LaZnSi3 (lanthanum zinc silicide) [#119]; PBEsol; density 5.204 g/cm³; mean distance to the nearest neighbour 2.607 Å; lattice constant a 4.505 Å; lattice constant c 9.073 Å; mean distance from the Si site to its first shell of neighbours 2.478 Å
KSiO2H [#63]; PBEsol; density 1.346 g/cm³; mean distance to the nearest neighbour 1.747 Å; lattice constant a 6.468 Å; lattice constant c 7.518 Å; mean distance from the Si site to its 3 nearest neighbours 1.537 Å
ZrSnS4 [P-3m1], 1 + 1 superlattice; r²SCAN+D3(BJ); density 4.108 g/cm³; mean distance to the nearest neighbour 2.566 Å; lattice constant a 3.665 Å; lattice constant c 11.76 Å; mean distance from Sn to its 6 nearest neighbours 2.570 Å; mean distance from Zr to its 6 nearest neighbours 2.562 Å
TaW2VP4 (tantalum tungsten vanadium phosphide) [#5]; r2SCAN; density 10.35 g/cm³; mean distance to the nearest neighbour 2.430 Å; lattice constant a 7.182 Å; lattice constant b 5.607 Å; lattice constant c 6.458 Å; β of the conventional cell 116.8 °
Li2SnI6 (lithium tin iodide) [#148]; HSE06+D3; density 4.671 g/cm³; mean distance to the nearest neighbour 2.886 Å; lattice constant a 7.243 Å; lattice constant c 20.98 Å; mean distance from the Sn site to its 6 nearest neighbours 2.866 Å
SrMg2As2 (strontium magnesium arsenide) [#139]; HSE06; density 3.907 g/cm³; mean distance to the nearest neighbour 2.824 Å; lattice constant a 4.243 Å; lattice constant c 13.51 Å; mean distance from the Mg site to its 4 nearest neighbours 2.659 Å
AlGa2PBi2 [#119]; r2SCAN; density 6.139 g/cm³; mean distance to the nearest neighbour 2.588 Å; lattice constant a 4.265 Å; lattice constant c 18.30 Å; mean distance from the Bi site to its 4 nearest neighbours 2.701 Å
Ti2Pt2NiCuZn2 [P-4m2]; r2SCAN; density 11.02 g/cm³; mean distance to the nearest neighbour 2.612 Å
Ba3Ti2O7 (barium titanium oxide) [#139]; HSE06; density 6.073 g/cm³; mean distance to the nearest neighbour 2.166 Å; lattice constant a 3.991 Å; lattice constant c 21.28 Å; mean distance from the Ba site to its first shell of neighbours 2.803 Å
intermetallic Sr2Ag8ZnHg [#187]; r2SCAN; density 8.310 g/cm³; mean distance to the nearest neighbour 2.867 Å; lattice constant a 5.766 Å; lattice constant c 9.051 Å; mean distance from Zn to its 6 nearest neighbours 2.752 Å; mean distance from Hg to its 6 nearest neighbours 2.862 Å
Ag2B2TeSe3 [#5]; HSE06; density 6.189 g/cm³; mean distance to the nearest neighbour 2.246 Å; lattice constant a 10.78 Å; lattice constant b 5.765 Å; lattice constant c 6.012 Å; β of the conventional cell 120.2 °
ordered Hf0.5Zr0.5Se2 [#12]; r²SCAN+rVV10; density 6.377 g/cm³; mean distance to the nearest neighbour 2.673 Å; lattice constant a 14.01 Å; lattice constant b 3.770 Å; lattice constant c 6.530 Å; β of the conventional cell 117.8 °